{"formula": "BaVSeS2", "sg": "Amm2", "xc": "r2SCAN", "ρλ along the worst axis [×10⁻¹⁶ Ω m²]": 242, "current spin polarisation P [%]": 84}